Calculated properties

1. titanium dioxide-II, under uniaxial strain of +0.8% in the [001] direction: LAK direction-averaged hole mass mh (harmonic mean) 1.096 mₑ, strain energy 0.399 meV/atom, stress along the uniaxial loading direction (positive for tension) 2.312 GPa; vs experimental value: unstrained TiO2 (anatase, I41/amd): hole mass 0.8 m_e
2. LiNaSO [P3m1]: revPBE direction-averaged hole mass mh (harmonic mean) 1.258 mₑ
3. PbO, sheet, -1.2% uniaxial strain in its plane, at right angles to a shortest lattice vector: GLLB-SC direction-averaged hole mass mh (harmonic mean) 1.947 mₑ
4. AlGaIn₂S₆ [R3]: DFT-PBE direction-averaged hole mass mh (harmonic mean) 0.650 mₑ